Simulation summary

r²SCAN run on Nb6SiC2N3 (space group Amm2), +1.6% uniaxial strain along [001] finished: volume = 12.2 Å³ per atom
PET-OMat-S (machine-learned potential) run on TaVCN (space group P3m1) finished: volume = 10.1 Å³ per atom